DFT results

Crystal  Space group  System  Theory  Substitution energy E_sub [eV]
CoNi2CuAl4  R-3m  iron incorporated on the nickel sublattice, 1 out of 8  HSE06  1.68